KCuAu6 (C2/m, monoclinic) by DFT-r2SCAN → calculated band gap 0.00 eV